Within SevenNet-l3i5 (machine-learned potential), B2 Li1 Na1 P4 Rb4 in Cm, monoclinic (remark: without LO-TO splitting) is found to have a highest-frequency Γ mode without LO–TO splitting of 1072 cm⁻¹.

Within vdW-DF-C09, Cd1 Hf1 N2 in P3m1, trigonal (remark: without LO-TO splitting) is found to have a highest-frequency Γ mode without LO–TO splitting of 656 cm⁻¹.

Within DFT (LDA), LiTiCoSn in F-43m (remark: without LO-TO splitting) is found to have a highest-frequency Γ mode without LO–TO splitting of 470 cm⁻¹.

Within MACE-MPA-0 (machine-learned potential), Ca1 Ge2 Sc1 Zn2 in P-3m1, trigonal (remark: without LO-TO splitting) is found to have a highest-frequency Γ mode without LO–TO splitting of 238 cm⁻¹.

Pb4HgSeTe4 in I4mm was studied in PET-OMAD-S (machine-learned potential) (remark: without LO-TO splitting), where its highest-frequency Γ mode without LO–TO splitting equals 115 cm⁻¹.

Within SevenNet-0 (machine-learned potential), Al1 Cr1 Hf1 Ru1 in F-43m, cubic (remark: without LO-TO splitting) is found to have a highest-frequency Γ mode without LO–TO splitting of 296 cm⁻¹.

Cd2 Sn2 Sr1 in P21/m, monoclinic was studied in PET-OMat-S (machine-learned potential) (remark: without LO-TO splitting), where its highest-frequency Γ mode without LO–TO splitting equals 165 cm⁻¹.

Mo1 Pd12 in Im-3, cubic was studied in DFT-PBEsol (remark: without LO-TO splitting), where its highest-frequency Γ mode without LO–TO splitting equals 231 cm⁻¹.

NiRhAl2 in Fm-3m was studied in DFT-HSE06 (remark: without LO-TO splitting), where its highest-frequency Γ mode without LO–TO splitting equals 334 cm⁻¹.

Within EAM (force field), Fe5 Ni6 Pd1 in Cmmm, orthorhombic (remark: without LO-TO splitting) is found to have a highest-frequency Γ mode without LO–TO splitting of 290 cm⁻¹.

Within PET-MAD-S 1.6+D3(BJ) (machine-learned potential), C6HBr2N3O6 in C2, monoclinic (remark: without LO-TO splitting) is found to have a highest-frequency Γ mode without LO–TO splitting of 3188 cm⁻¹.

Cl2 Cs3 O1 Rb1 in Immm, orthorhombic was studied in AM05 (remark: without LO-TO splitting), where its highest-frequency Γ mode without LO–TO splitting equals 212 cm⁻¹.

Within DFT-PBEsol, AuScO2 in R-3m (remark: without LO-TO splitting) is found to have a highest-frequency Γ mode without LO–TO splitting of 663 cm⁻¹.

Co2 Ge3 Zr1 in I4/mmm, tetragonal was studied in PET-OMat-S (machine-learned potential) (remark: without LO-TO splitting), where its highest-frequency Γ mode without LO–TO splitting equals 341 cm⁻¹.

Within DFT-r2SCAN, Cu3 Nb2 Ru1 in P63/mmc, hexagonal (remark: without LO-TO splitting) is found to have a highest-frequency Γ mode without LO–TO splitting of 346 cm⁻¹.

Fr3RbAu4 in Pmmm was studied in DFT-HSE06 (remark: without LO-TO splitting), where its highest-frequency Γ mode without LO–TO splitting equals 66 cm⁻¹.

Fe3 Ga1 Mn2 S8 in R-3m, rhombohedral was studied in DFT-PBEsol (remark: without LO-TO splitting), where its highest-frequency Γ mode without LO–TO splitting equals 361 cm⁻¹.

Within PET-MAD-S 1.6 (machine-learned potential), Ca2HfZrSb4 in P2/m (remark: without LO-TO splitting) is found to have a highest-frequency Γ mode without LO–TO splitting of 195 cm⁻¹.

C9H9ClO3 in P21, monoclinic was studied in rVV10 (remark: without LO-TO splitting), where its highest-frequency Γ mode without LO–TO splitting equals 3138 cm⁻¹.

Within BEEF-vdW, HfTaAl in P63/mmc (remark: without LO-TO splitting) is found to have a highest-frequency Γ mode without LO–TO splitting of 339 cm⁻¹.

BaPd2O3 in Cmmm was studied in PET-OMat-S (machine-learned potential) (remark: without LO-TO splitting), where its highest-frequency Γ mode without LO–TO splitting equals 574 cm⁻¹.

Within MACE-MPA-0 (machine-learned potential), Hg1 Pb1 S2 in C2/m, monoclinic (remark: without LO-TO splitting) is found to have a highest-frequency Γ mode without LO–TO splitting of 228 cm⁻¹.

Within PET-MAD-S 1.6 (machine-learned potential), Br1 F6 Na1 in R-3m, rhombohedral (remark: without LO-TO splitting) is found to have a highest-frequency Γ mode without LO–TO splitting of 566 cm⁻¹.

Within SevenNet-l3i5 (machine-learned potential), Al1 Au5 Ni1 Ru1 in Pmm2, orthorhombic (remark: without LO-TO splitting) is found to have a highest-frequency Γ mode without LO–TO splitting of 225 cm⁻¹.